{"compound": "NbMo5", "space_group": "Cmmm", "method": "DFT-r2SCAN", "room-temperature resistivity [μΩ·cm]": 6}
{"compound": "SrRuIrO6", "space_group": "P312", "system": "evaluated at temperature T = 600 K", "method": "DFT-r2SCAN", "median phonon mean free path for heat conduction [nm]": 11, "median group velocity v_g of the heat carriers [km/s]": 2.3, "median τ_ph (heat carriers) [ps]": 4.6}